DFT results

Compound  Space group  System  measured  Functional  Remark  Result
cubic potassium silicofluoride  -  -  formation enthalpy = -2956 kJ/mol (298 K)  MS2  -  formation energy per atom -3.05 eV atom⁻¹
Ti₄CN₃  Pmmm, No. 47  -  -  PET-MAD-S 1.6 (machine-learned potential)  -  volume 9.7 Å³ per atom
FeCo₃Pd₂  P3m1, No. 156  -  -  DFT (r2SCAN)  -  magnetic moment 1.47 μB/atom
TiCrN₂  P4/mmm, No. 123  +2.4% (110) biaxial strain  -  DFT (PBEsol)  -  unit cell dimension a 2.961 Å; unit-cell parameter c 4.232 Å; ρ_calc 5.724 g/cm^3; ⟨dNN⟩ 2.059 Å; shortest N–neighbor distance in the first coordination shell 2.059 Å; maximum distance from N to its first-shell neighbors 2.129 Å
SrPbHf2O6  P4/mmm  -  -  DFT (r2SCAN)  doubtful  reciprocal of the direction-averaged inverse hole effective mass 1.559 m0
LaFe₃B₄O₁₂  R32, No. 155  -  -  DFT (LDA)  not the ground state  maximum local spin moment 4.190 μ_B
cesium magnesium trichloride (CsMgCl₃)  R3̄m, No. 166  -  -  MACE-MPA-0 (machine-learned potential)  -  Voigt–Reuss–Hill shear modulus 10.72 GPa; E_VRH 27.18 GPa; second-order elastic constant C11 31.93 GPa; second-order elastic constant C12 11.26 GPa; second-order elastic constant C13 10.43 GPa; second-order elastic constant C33 50.22 GPa
Mg2ZnO3  P-3m1  +3% uniaxial strain along [0001]  -  rigid-ion Morse (force field)  -  volume 9.5 Å³ per atom
Ru₃PtNi₃Ge₄  P3m1, No. 156  (0001)-plane biaxial strain: -2.25%, cell clamped out of plane  -  DFT (PBEsol)  -  ⟨dNN⟩ 2.377 Å; shortest Ge–neighbor distance in the first coordination shell 2.264 Å; maximum distance from Ge to its first-shell neighbors 2.766 Å
InGa₃N₃As  Amm2, No. 38  -  -  GFN1-xTB (tight binding)  -  lowest q = 0 optical phonon frequency ν_opt (minus sign if imaginary) 50.56 cm⁻¹
Fe₂Si₅  P4/mmm, No. 123  -  -  PBE+D2  -  density of states within about 0.4 eV of the Fermi energy 0.387 states/eV per atom
Na₃PS₂Se₂  Cc, No. 9  Cc ordering  -  LAK  doubtful: the cells may differ in a second way, such as a distortion that only some of them made, so their differences needn't come from the stated change  reciprocal of the direction-averaged inverse hole effective mass 0.875 m0
Ba₂BiTaO₆  P4/mmm, No. 123  -  -  DFT (r2SCAN)  -  volume 15.9 Å³ per atom
Sn₂PI  Pmc2₁, No. 26  -2.25% (100) biaxial strain  -  rev-vdW-DF2  -  volume 30.4 Å³ per atom
NiCuIn  P3m1, No. 156  -  -  DFT (PBEsol)  -  volume 13.9 Å³ per atom
MgCdHgTe3  P3m1  -  -  DFT (PBEsol)  -  formation energy per atom -0.43 eV atom⁻¹
silicon-XII  -  +1% (0001) biaxial strain  unstrained Si (diamond, Fd-3m): highest zone-centre phonon = 519.5 cm⁻¹ (Raman)  spline MEAM (force field)  doubtful: this method may have relaxed the cell to another structure than the given one; without LO-TO splitting  highest Γ-point phonon frequency 553 cm⁻¹
Te₃MoO₁₂  P4/mmm, No. 123  -  -  DFT (PBE)  -  formation energy per atom -0.52 eV atom⁻¹
InAlO₃  -  sheet, fixed GaAlO₃ cell  -  HSEsol  doubtful  CBM depth below vacuum 7.66 eV
LiHgSi₁₂  P6/mmm, No. 191  -  -  DFT (PBE)  -  volume 30.2 Å³ per atom
Ge₂Sc₂O₅  P3̄m1, No. 164  -  -  r2SCAN+rVV10  doubtful  reciprocal of the direction-averaged inverse hole effective mass 1.103 m0
Ca₆N₂PAs  P4/mmm, No. 123  -  -  GLLB-SC  -  reciprocal of the direction-averaged inverse hole effective mass 0.330 m0
W₇Mo  C2/m, No. 12  (001)-plane biaxial strain: +1.5%, cell clamped out of plane  -  EAM (force field)  -  strain-induced change in total energy 15.14 meV atom⁻¹; average in-plane stress (σxx + σyy)/2 (tensile > 0) 9.837 GPa
Ta₃Nb₂VN₆  P6̄, No. 174  uniaxial [0001] strain of +1%  -  DFT (PBEsol)  -  volume 11.0 Å³ per atom